First-principles data

reaction MoO2(acac)2* → MoO(acac)2* + O* on Mo(321) precovered with 1.2 acac per nm², 1.67 nm² cell, acac: acetylacetonate by harmonic transition-state theory on r2SCAN+rVV10//rev-vdW-DF2 (remark: the same calculation in rev-vdW-DF2 missed its lab check on clean surfaces' barriers; the saddle has no imaginary mode on a rigid slab; may be too fast, as any rise to the separated fragments isn't counted) → log10 of the forward rate constant in s⁻¹ (200 °C) 4.2, log10 of the forward rate constant in s⁻¹ (300 °C) 5.6, log10 of the forward rate constant in s⁻¹ (400 °C) 6.6, log10 of the reaction probability per collision from the gas (300 °C, if the layer doesn't block it) 0.0
the reaction Rh(EtCp)(cod)* → Rh(cyclo[CH2CH2CHCHCH2CHCHCH])(EtCp)* + H* on Rh(111) precovered with 5.7 NH per nm², 1.57 nm² cell, cod: 1,5-cyclooctadiene by harmonic transition-state theory on RPBE//rev-vdW-DF2 (remark: may be too fast, as any rise to the separated fragments isn't counted; the reactant is unbound in this method, so this means little) → log10 of the forward rate constant in s⁻¹ (200 °C) -6.2, log10 of the forward rate constant in s⁻¹ (300 °C) -2.9, log10 of the forward rate constant in s⁻¹ (400 °C) -0.5
the reaction HCHO* → CH2* + O* on Al-terminated D023-ZrAl3(110) by harmonic transition-state theory on optB88-vdW//rev-vdW-DF2 (remark: the same calculation in rev-vdW-DF2 missed its lab check on barriers) → log10 of the forward rate constant in s⁻¹ (200 °C) 7.0, log10 of the forward rate constant in s⁻¹ (300 °C) 8.0, log10 of the forward rate constant in s⁻¹ (400 °C) 8.7, log10 of the backward rate constant in s⁻¹ (300 °C, per site at unit coverages) -10.0, log10 of the reaction probability per collision from the gas (300 °C) 0.0
breakdown of CC(O)O already adsorbed on platinum (111) into CO<sub>2</sub>* and adsorbed C by harmonic transition-state theory on rev-vdW-DF2 (remark: this method missed its lab check on barriers) → log10 of the forward rate constant in s⁻¹ (200 °C) 9.7, log10 of the forward rate constant in s⁻¹ (300 °C) 10.5, log10 of the forward rate constant in s⁻¹ (400 °C) 11.1, log10 of the backward rate constant in s⁻¹ (300 °C, per site at unit coverages) 2.4
the reaction I2* → 2 I* on Ni/Si-terminated NiSi(111) precovered with 13.0 O per nm², 1.16 nm² cell by harmonic transition-state theory on r2SCAN+rVV10//rev-vdW-DF2 (remark: the same calculation in rev-vdW-DF2 missed its lab check on clean surfaces' barriers; the surface itself rearranges; the layer rearranges into a lower form than its reference; an adsorbed state may be short-lived; the layer has a lower arrangement that the search missed; counts from the reactant's rearranged layer; the top may be too high, as its layer is in a higher form than the reactant's; may include a further rebuilding of the surface; only an estimate, as no saddle converged) → log10 of the forward rate constant in s⁻¹ (200 °C) 13.0, log10 of the forward rate constant in s⁻¹ (300 °C) 13.1, log10 of the forward rate constant in s⁻¹ (400 °C) 13.1
surface reaction SiH<sub>2</sub>OC(CH<sub>3</sub>)(CHC(CH<sub>3</sub>)(O))_ads → acac_ads + SiH<sub>2</sub>_ads on Ir(100), acac: acetylacetonate by harmonic transition-state theory on RPBE//rev-vdW-DF2 (remark: the saddle is mainly another motion than the bond's breaking; further bonds break past the saddle) → log10 of the forward rate constant in s⁻¹ (200 °C) 10.7, log10 of the forward rate constant in s⁻¹ (300 °C) 11.0, log10 of the forward rate constant in s⁻¹ (400 °C) 11.3, log10 of the backward rate constant in s⁻¹ (300 °C, per site at unit coverages) 8.9
AlH<sub>3</sub>I_ads + Cu_ads → AlH<sub>2</sub>I_ads + CuH_ads on the θ-CuAl<sub>2</sub>(101) surface terminated by both Al and Cu by harmonic transition-state theory on RPBE//rev-vdW-DF2 → log10 of the forward rate constant in s⁻¹ (200 °C, per site at unit coverages) 10.0, log10 of the forward rate constant in s⁻¹ (300 °C, per site at unit coverages) 10.6, log10 of the forward rate constant in s⁻¹ (400 °C, per site at unit coverages) 11.0, log10 of the backward rate constant in s⁻¹ (300 °C, per site at unit coverages) 9.0
elementary step Si<sub>3</sub>H<sub>8</sub>(ads) + Br(ads) → SiH<sub>3</sub>SiH<sub>2</sub>SiH<sub>2</sub>(ads) + HBr(ads) on C54-TiSi<sub>2</sub>(131) (Si/Ti termination, axes a < b < c) by harmonic transition-state theory on r2SCAN+rVV10//rev-vdW-DF2 (remark: the same calculation in rev-vdW-DF2 missed its lab check on barriers; the saddle has no imaginary mode on a rigid slab; close to its periodic image, so may depend on the cell's size) → log10 of the forward rate constant in s⁻¹ (200 °C, per site at unit coverages) -10.4, log10 of the forward rate constant in s⁻¹ (300 °C, per site at unit coverages) -6.3, log10 of the forward rate constant in s⁻¹ (400 °C, per site at unit coverages) -3.4
the reaction Ru(cymene)(tmm)* → Ru(cymene)* + tmm* on Ru(0001) precovered with 7.5 O per nm², 1.59 nm² cell, cymene: p-cymene, tmm: trimethylenemethane by harmonic transition-state theory on RPBE//rev-vdW-DF2 (remark: only an estimate, as no saddle converged; may be too fast, as any rise to the separated fragments isn't counted; the reactant is unbound in this method, so this means little) → log10 of the forward rate constant in s⁻¹ (200 °C) 10.8, log10 of the forward rate constant in s⁻¹ (300 °C) 11.2, log10 of the forward rate constant in s⁻¹ (400 °C) 11.4
reaction cyclo[CH(SiH<sub>2</sub>)CHCHCHCH]* → (Cp)* + SiH<sub>2</sub>* on Co/Si-terminated CoSi<sub>2</sub>(110) by harmonic transition-state theory on optB88-vdW//rev-vdW-DF2 (remark: the same calculation in rev-vdW-DF2 missed its lab check on barriers) → log10 of the forward rate constant in s⁻¹ (200 °C) 5.9, log10 of the forward rate constant in s⁻¹ (300 °C) 7.3, log10 of the forward rate constant in s⁻¹ (400 °C) 8.2, log10 of the backward rate constant in s⁻¹ (300 °C, per site at unit coverages) 8.8
reaction Al(CH₃)₂* + RhCl₃* → Al(CH₃)₂Cl* + RhCl₂* on the Al/Rh-terminated RhAl(110) surface by harmonic transition-state theory on RPBE//rev-vdW-DF2 (remark: close to its periodic image, so may depend on the cell's size; no saddle, as the path falls straight to the products) → log10 of the forward rate constant in s⁻¹ (200 °C, per site at unit coverages) 9.3, log10 of the forward rate constant in s⁻¹ (300 °C, per site at unit coverages) 9.7, log10 of the forward rate constant in s⁻¹ (400 °C, per site at unit coverages) 10.1, log10 of the backward rate constant in s⁻¹ (300 °C, per site at unit coverages) 1.2
step NH<sub>3</sub>* + I* → NH<sub>2</sub>* + HI* on tetragonal MoSi<sub>2</sub>(110) terminated by Mo/Si by harmonic transition-state theory on r2SCAN+rVV10//rev-vdW-DF2 (remark: the same calculation in rev-vdW-DF2 missed its lab check on barriers) → log10 of the forward rate constant in s⁻¹ (200 °C, per site at unit coverages) -4.8, log10 of the forward rate constant in s⁻¹ (300 °C, per site at unit coverages) -1.9, log10 of the forward rate constant in s⁻¹ (400 °C, per site at unit coverages) 0.2, log10 of the backward rate constant in s⁻¹ (300 °C, per site at unit coverages) 9.3
the reaction CH3NC(CH3)O* → CH3C(O)NCH2* + H* on Co(0001) by harmonic transition-state theory on optB88-vdW//rev-vdW-DF2 (remark: the same calculation in rev-vdW-DF2 missed its lab check on barriers) → log10 of the forward rate constant in s⁻¹ (200 °C) 6.0, log10 of the forward rate constant in s⁻¹ (300 °C) 7.2, log10 of the forward rate constant in s⁻¹ (400 °C) 8.0, log10 of the backward rate constant in s⁻¹ (300 °C, per site at unit coverages) 7.1
H transfer to the surface (SiH<sub>2</sub>Cl<sub>2</sub>* → SiHCl<sub>2</sub>* + H*) on the Si-terminated (112) slab of tetragonal WSi<sub>2</sub> with a preadsorbed W layer of 18.5 atoms nm⁻², 1.24 nm² cell by harmonic transition-state theory on r2SCAN+rVV10//rev-vdW-DF2 (remark: the same calculation in rev-vdW-DF2 missed its lab check on clean surfaces' barriers; the surface itself rearranges; an adsorbed state may be short-lived; it may split as it lands; the layer is metastable; only an estimate, as no saddle converged; may be too fast, as any rise to the separated fragments isn't counted; a reactant or product has no intact minimum; further bonds break past the saddle) → log10 of the forward rate constant in s⁻¹ (200 °C) 13.0, log10 of the forward rate constant in s⁻¹ (300 °C) 13.1, log10 of the forward rate constant in s⁻¹ (400 °C) 13.1
the reaction RuCl2(CO)3* + Al* → RuCl(CO)3* + AlCl* on Al/Ru-terminated RuAl(110) by harmonic transition-state theory on optB88-vdW//rev-vdW-DF2 (remark: the same calculation in rev-vdW-DF2 missed its lab check on barriers) → log10 of the forward rate constant in s⁻¹ (200 °C, per site at unit coverages) 9.0, log10 of the forward rate constant in s⁻¹ (300 °C, per site at unit coverages) 9.7, log10 of the forward rate constant in s⁻¹ (400 °C, per site at unit coverages) 10.2, log10 of the backward rate constant in s⁻¹ (300 °C, per site at unit coverages) 0.5
reaction SiCH3* → CH3* + Si* on Si-terminated NbSi2(10-12) precovered with 9.8 C per nm², 1.53 nm² cell by harmonic transition-state theory on rev-vdW-DF2 (remark: this method missed its lab check on clean surfaces' barriers; the surface itself rearranges; the layer rearranges into a lower form than its reference; the layer has a lower arrangement that the search missed; counts from the reactant's rearranged layer; the top may be too high, as its layer is in a higher form than the reactant's; the search may have missed a lower arrangement of the layer; may include a further rebuilding of the surface; the layer is metastable) → log10 of the forward rate constant in s⁻¹ (200 °C) -6.2, log10 of the forward rate constant in s⁻¹ (300 °C) -2.9, log10 of the forward rate constant in s⁻¹ (400 °C) -0.6
reaction Co(iPr-amd)2* → Co(CH3CH(CH3)NC(CH3)NC(CH3)CH3)(iPr-amd)* + H* on Co/Si-terminated CoSi(100) precovered with 0.6 iPr-amd per nm², 1.56 nm² cell, iPr-amd: N,N'-diisopropylacetamidinate by harmonic transition-state theory on RPBE//rev-vdW-DF2 (remark: an adsorbed state may be short-lived; DFT didn't follow the whole path; may be too fast, as any rise to the separated fragments isn't counted; may be bound too weakly, as this method favours another spin; the reactant is unbound in this method, so this means little) → log10 of the forward rate constant in s⁻¹ (200 °C) -4.3, log10 of the forward rate constant in s⁻¹ (300 °C) -1.4, log10 of the forward rate constant in s⁻¹ (400 °C) 0.7
elementary step Hf(NH<sub>3</sub>)F<sub>3</sub>* → HfF<sub>3</sub>* + NH<sub>3</sub>* on HfN(100) with mixed Hf/N termination by harmonic transition-state theory on optB88-vdW//rev-vdW-DF2 (remark: the same calculation in rev-vdW-DF2 missed its lab check on barriers) → log10 of the forward rate constant in s⁻¹ (200 °C) 6.8, log10 of the forward rate constant in s⁻¹ (300 °C) 7.9, log10 of the forward rate constant in s⁻¹ (400 °C) 8.8, log10 of the backward rate constant in s⁻¹ (300 °C, per site at unit coverages) 6.1
the reaction MoCl4* → MoCl3* + Cl* on Si-terminated Mo3Si(110) precovered with 8.9 Si per nm², 1.35 nm² cell by harmonic transition-state theory on RPBE//rev-vdW-DF2 (remark: no saddle was found on the path; may be too fast, as any rise to the separated fragments isn't counted) → log10 of the forward rate constant in s⁻¹ (200 °C) 13.0, log10 of the forward rate constant in s⁻¹ (300 °C) 13.1, log10 of the forward rate constant in s⁻¹ (400 °C) 13.1, log10 of the reaction probability per collision from the gas (300 °C) -1.4
surface reaction SiCl<sub>4</sub>* → SiCl<sub>3</sub>* + Cl* over Si-terminated NiSi<sub>2</sub>(111) with a preadsorbed Cl density of 5.2 per nm², 1.15 nm² cell by harmonic transition-state theory on RPBE//rev-vdW-DF2 (remark: the reactant is unbound in this method, so this means little) → log10 of the forward rate constant in s⁻¹ (200 °C) -5.8, log10 of the forward rate constant in s⁻¹ (300 °C) -2.6, log10 of the forward rate constant in s⁻¹ (400 °C) -0.3
reaction Ni(acac)2* → Ni(CH3C(O)CHC(CH2)O)(acac)* + H* on Al-terminated NiAl(100), acac: acetylacetonate by harmonic transition-state theory on rev-vdW-DF2 (remark: this method missed its lab check on barriers) → log10 of the forward rate constant in s⁻¹ (200 °C) 5.4, log10 of the forward rate constant in s⁻¹ (300 °C) 6.7, log10 of the forward rate constant in s⁻¹ (400 °C) 7.6, log10 of the backward rate constant in s⁻¹ (300 °C, per site at unit coverages) 1.3, log10 of the reaction probability per collision from the gas (300 °C) 0.0
reaction ZrBr<sub>4</sub>* + SiH<sub>3</sub>* → ZrBr<sub>3</sub>* + SiH<sub>3</sub>Br* on Si-terminated ZrSi<sub>2</sub>(021) (axes c < a < b) by harmonic transition-state theory on rev-vdW-DF2 (remark: this method missed its lab check on barriers; the saddle is only one stage's, and another may be higher; a lower path, on which other bonds change too, may exist; the barrier may be too low, as DFT didn't follow the whole path; DFT didn't follow the whole path) → log10 of the forward rate constant in s⁻¹ (200 °C, per site at unit coverages) -3.9, log10 of the forward rate constant in s⁻¹ (300 °C, per site at unit coverages) -0.9, log10 of the forward rate constant in s⁻¹ (400 °C, per site at unit coverages) 1.2, log10 of the backward rate constant in s⁻¹ (300 °C, per site at unit coverages) 5.6
the reaction Al(iPr-amd)(C2H5)2* → Al(iPr-amd)(C2H5)* + C2H5* on Al-terminated Ni2Al3(10-11), iPr-amd: N,N'-diisopropylacetamidinate by harmonic transition-state theory on r2SCAN+rVV10//rev-vdW-DF2 (remark: the same calculation in rev-vdW-DF2 missed its lab check on barriers) → log10 of the forward rate constant in s⁻¹ (200 °C) 2.4, log10 of the forward rate constant in s⁻¹ (300 °C) 4.3, log10 of the forward rate constant in s⁻¹ (400 °C) 5.6, log10 of the backward rate constant in s⁻¹ (300 °C, per site at unit coverages) -5.4, log10 of the reaction probability per collision from the gas (300 °C) -1.9
reaction Ta((CH3)3CN)(N(CH3)2)2(NH2)* → Ta((CH3)3CN)(N(CH3)2)2* + NH2* on N-terminated ε-TaN(10-11) by harmonic transition-state theory on optB88-vdW//rev-vdW-DF2 (remark: the same calculation in rev-vdW-DF2 missed its lab check on barriers; the barrier may be far too high, as the path may not begin at the reactant's lowest pose) → log10 of the forward rate constant in s⁻¹ (200 °C) 4.3, log10 of the forward rate constant in s⁻¹ (300 °C) 6.0, log10 of the forward rate constant in s⁻¹ (400 °C) 7.1, log10 of the backward rate constant in s⁻¹ (300 °C, per site at unit coverages) -5.3